Simulation summary

According to PET-MAD-S 1.6 (machine-learned potential), Nb3HfC2N2 (Pmmm) has a Voigt–Reuss–Hill shear modulus of 136.0 GPa, a Hill-averaged Young's modulus of 346.7 GPa, a Voigt-Reuss-Hill Poisson ratio ν_VRH of 0.274, a longitudinal sound velocity v_l (polycrystalline) of 6.846 km s⁻¹, a v_t (polycrystal) of 3.818 km s⁻¹ and a Debye temperature derived from elastic moduli of 563.5 K.